First-principles data

Task: estimate the r²SCAN+rVV10 result for the Cu3 cluster on a (101)-oriented α-cristobalite SiO2 substrate with a surface density of 4.9 Si-H/nm² (unreacted with the surface) (remark: this method missed its lab check; rests on an intact structure that is metastable against reacting with the surface; the flat form may be barely stable, or a saddle).
Answer: energy of the heaped or upright form less the flat-lying form 0.22 eV